Computed values

W monomer at a close-packed step on Ta(110)
functional: transition-state theory on PBEsol
remark: the same calculation in r2SCAN+rVV10 missed its lab check on barriers; the prefactor is assumed, and may be tenfold off
rate per path of descending the step by exchange (25 °C): 2e+07 s⁻¹
rate per path of descending the step by exchange (100 °C): 2e+08 s⁻¹
rate per path of descending the step by exchange (250 °C): 2.8e+09 s⁻¹
rate per path of descending the step by exchange (400 °C): 1.2e+10 s⁻¹